Computed values

* Ba₂CoCuN (P4/mmm, No. 123): r²SCAN average spin moment per Co atom including induced moments 1.05 Bohr magnetons
* Li₂MnF₅ (C2/c, No. 15): r²SCAN+U average spin moment per Mn atom including induced moments 4 Bohr magnetons
* Ca₂MoO₄ (Pbca, No. 61): r²SCAN average spin moment per Mo atom including induced moments 1.79 Bohr magnetons
* Sr₂MgIrO₆ (I4/m, No. 87): r²SCAN average spin moment per Ir atom including induced moments 2.77 Bohr magnetons
* KCoIrCl₆ (C2, No. 5): r²SCAN+U+rVV10 average spin moment per Co atom including induced moments 3 Bohr magnetons
* NiRhCuZn (F4̄3m, No. 216): r²SCAN average spin moment per Ni atom including induced moments 0.63 Bohr magnetons
* Ti₂ZnIn₂ (Cmmm, No. 65): r²SCAN average spin moment per Ti atom including induced moments 0.99 Bohr magnetons
* Ba2PrRuO6 (C2/m): r²SCAN average spin moment per Ru atom including induced moments 2.91 Bohr magnetons
* CaLaFeCrO₆ (Pc, No. 7): r²SCAN+U average spin moment per Fe atom including induced moments 5 Bohr magnetons, average spin moment per Cr atom including induced moments 2 Bohr magnetons
* manganese thiochromite (C2/m, No. 12): r²SCAN average spin moment per Mn atom including induced moments 4.7 Bohr magnetons, average spin moment per Cr atom including induced moments 2.84 Bohr magnetons
* Ba3Fe2RhO9 (P-3m1): r²SCAN average spin moment per Fe atom including induced moments 4.6 Bohr magnetons, average spin moment per Rh atom including induced moments 3.06 Bohr magnetons
* AgPdIrO₆ (P3̄1c, No. 163): r²SCAN average spin moment per Ir atom including induced moments 1.89 Bohr magnetons